DFT results

silver [Fm3̄m], 1/2⟨110⟩ edge dislocation with an S interstitial, Burgers vector 1/2⟨110⟩, line along ⟨112⟩, glide plane (111), one defect per 9.9 Å of line
functional: GGA-PBEsol
shortest interatomic distance to S in the bulk crystal: 2.37 Å
net charge on the sulfur atom from Löwdin population analysis, in the bulk: -0.69 e